compound; symmetry; case; method; result
NbCr4Ga; F-43m; -; HISS; mean density of states in a window of roughly ±0.4 eV centred on EF 0.339 states/eV per atom
Nb₅PdSe₈; No. 1; near configuration; HSE06; mean density of states in a window of roughly ±0.4 eV centred on EF 0.335 states/eV per atom
WMo₃ReS₁₀; No. 8; -; r2SCAN+D3(BJ); mean density of states in a window of roughly ±0.4 eV centred on EF 0.379 states/eV per atom
ZrMoN2; P-6m2; S substituting for N (next to 3 Mo and 2 Zr), 1 in 16; LDA; mean density of states in a window of roughly ±0.4 eV centred on EF 0.478 states/eV per atom
IrCo₆Ni; No. 187; v(Co)× defect (site 1 of 2), calculated in a cell of 24 atoms; PBEsol; "mean density of states in a window of roughly ±0.4 eV centred on EF 1.174 states/eV per atom; spin polarization P close to the Fermi level -28.57 %; net spin magnetization integrated over the cell 30.18 Bohr magnetons; largest atomic spin magnetic moment 1.732 Bohr magnetons"
HfNb4MoN6; R3; C substituting for N (site 1 of 2), 1 in 24; r2SCAN; mean density of states in a window of roughly ±0.4 eV centred on EF 0.221 states/eV per atom
Nb₅TiC₆; No. 12; v(Nb)× defect (site 3 of 3), calculated in a cell of 36 atoms; HSE06; mean density of states in a window of roughly ±0.4 eV centred on EF 0.235 states/eV per atom
Sn₆SiGe₇; No. 160; -; PBEsol; "mean density of states in a window of roughly ±0.4 eV centred on EF 0.123 states/eV per atom; shear modulus (VRH average) 30.24 GPa; Young's modulus E in the Hill approximation 76.43 GPa; C11 97.43 GPa; C12 33.22 GPa; C13 29.81 GPa"
L12 NbRu3; Pm-3m; Pb substituting for Nb, 1 in 8; PBEsol; mean density of states in a window of roughly ±0.4 eV centred on EF 1.129 states/eV per atom
Sr₂IrGe; No. 38; Irᵢ× defect, calculated in a cell of 32 atoms; HSE06; mean density of states in a window of roughly ±0.4 eV centred on EF 0.448 states/eV per atom
SrLaY₂Co; No. 123; -; HSE06; mean density of states in a window of roughly ±0.4 eV centred on EF 0.887 states/eV per atom
Ta₂Ru₅Co; No. 123; -; PBEsol; mean density of states in a window of roughly ±0.4 eV centred on EF 1.116 states/eV per atom
YPd₆Zn₅; No. 65; -; r2SCAN; mean density of states in a window of roughly ±0.4 eV centred on EF 0.291 states/eV per atom
Ca₂PdZn₄Si₃; No. 115; Au(Zn) defect (site 3 of 3), site fraction 1/12; MS-B86bl; mean density of states in a window of roughly ±0.4 eV centred on EF 0.313 states/eV per atom
Zr₅CuSb₃; No. 193; Zr(Cu)× defect, calculated in a cell of 36 atoms; WC; mean density of states in a window of roughly ±0.4 eV centred on EF 0.685 states/eV per atom
CaRh2GeP; I4mm; In substituting for Ge, 11.1% In; r2SCAN; mean density of states in a window of roughly ±0.4 eV centred on EF 0.450 states/eV per atom